Computed values

crystal & space group & case & method & remark & result \\
\hline
CH3CH2CF2 + F⁺ + 2e⁻ channel in the electron ionization of gas-phase CF3CH2CH3 & - & parent molecule: 1,1,1-trifluoropropane & ωB97M-V//ωB97X-D3(BJ) & - & thermochemical threshold at 0 K 22.92 eV \\
ZrHfO4 & #4 & W dopant on a Zr site, ordered phase of the alloy & DD-RSH-CAM & - & shortest W–O bond length, q = -1 2.06 Å; W displacement from the ideal lattice site, charge state -1 0.29 Å; shortest W–O bond length, q = -3 2.03 Å; W displacement from the ideal lattice site, charge state -3 0.70 Å; shortest W–O bond length, q = -4 2.02 Å; W displacement from the ideal lattice site, charge state -4 0.85 Å \\
dissociation step *CH2NH → *CH2 + *NH on the (110) facet of NiAl terminated by both Al and Ni & - & - & harmonic transition-state theory on optB88-vdW//rev-vdW-DF2 & the same calculation in rev-vdW-DF2 missed its lab check on barriers & log10 of the rate constant of the forward reaction in s⁻¹ at 200 °C 3.7; log10 of the rate constant of the forward reaction in s⁻¹ at 300 °C 5.4; log10 of the rate constant of the forward reaction in s⁻¹ at 400 °C 6.7; log10 of the reverse reaction rate per site in s⁻¹ at unit coverages and 300 °C 3.4; log10 of the reaction probability per incident gas molecule at 300 °C -2.3 \\
PbS & #225 & (111) coherent twin boundary with an anion twin plane, with a periodicity of 31 Å & HSE06 on r2SCAN geometries & not checked against measurements & calculated decrease in band gap 0.067 eV; valence-band offset relative to the perfect crystal (positive when the edge is higher) 0.037 eV; conduction band offset relative to the perfect crystal (positive upward) -0.030 eV; calculated Eg without the fault 0.871 eV \\
monoclinic HfO2 & #14 & pair made of a F dopant on an O site and a F dopant on an O site, charge -1, spin 1/2, on the O site with 3 Hf at a mean 2.08 Å and the O site with 3 Hf at a mean 2.08 Å, about C1 symmetry, nucleus: Hf with 5 O at 2.05 to 2.60 Å and 1 F at 2.23 Å, with the most spin & PBEsol on HSE06 geometries & hardly checked against measurements for such a metal; the orbital term is left out, and may be large; the isotropic part lacks core polarization & ¹⁷⁷Hf isotropic hyperfine parameter a_iso 117 MHz; axial hyperfine constant b of hafnium-177 with A∥ = a + 2b -5.80 MHz \\
amorphous Si3N4 surface with 4.3 NH2 nm⁻² and 4.3 NH nm⁻² & - & reaction N-H* + HfCp(OMe)3 → N-Hf(C5H5)(OMe)2* + MeOH (HfCp(OMe)3 = (cyclopentadienyl)trimethoxohafnium) at a full inhibitor layer of acetylacetone (enol) (bound by Hacac + NH2* → C5H7O2* + NH3; 3.4 per nm²), in-plane cell area 1.16 nm² & optB88-vdW//r2SCAN+rVV10 & not checked against measurements; from a constrained structure, not a true saddle; its edge-sharing tetrahedra may be unusually reactive; one patch of a glass that a learned potential made; the slab has a lower form & transition-state energy relative to the separated reactants 3.58 eV; activation barrier from the adsorbed state 4.68 eV; ΔETS, inhibited minus uninhibited surface, each at its best site 4.21 eV \\
SiH2Cl* on Si-terminated t-MoSi2(112) & - & - & RPBE//rev-vdW-DF2 & the same calculation in rev-vdW-DF2 missed its lab check; some starts fell apart, so it may be short-lived & E_f [SiH4(g)/HCl(g)/H2(g) reference] -1.16 eV \\
wurtzite AlN & P63mc & Si on N's site & r2SCAN & this charge state isn't settled & Q_Bader(Si), q = +2 -1.13 e \\